First-principles data

| Formula | Space group | Method | Remark | Highest Γ-point phonon frequency [1/cm] |
|---|---|---|---|---|
| Ni₃Bi₄ | C2/m | MACE-MPA-0 (machine-learned potential) | without LO-TO splitting | 145 |
| Ti3CN2 | P-3m1 | PBEsol | without LO-TO splitting | 663 |
| TaNbC₂ | P6̄m2 | PBEsol | without LO-TO splitting | 697 |
| CuBi2 | I4/mcm | SevenNet-l3i5 (machine-learned potential) | without LO-TO splitting | 92 |
| Hf₃ZrO₈ | Immm | SevenNet-0 (machine-learned potential) | without LO-TO splitting | 734 |
| SnSi₂Ge₃ | I4̄m2 | PBEsol | without LO-TO splitting | 386 |
| W₃Mo₄ | C2/m | EAM (force field) | without LO-TO splitting | 270 |
| Pb₃HgSeTe₃ | Amm2 | MACE-MPA-0 (machine-learned potential) | without LO-TO splitting | 125 |
| TiMoC | P3m1 | PET-OMat-S (machine-learned potential) | without LO-TO splitting | 680 |
| BiSbSeTe₂ | R3m | PBE+D3(BJ) | without LO-TO splitting | 165 |
| FePdNi₂ | I4/mmm | PBEsol | without LO-TO splitting | 257 |
| TiVN₂ | P4/mmm | PET-OMat-S (machine-learned potential) | without LO-TO splitting | 540 |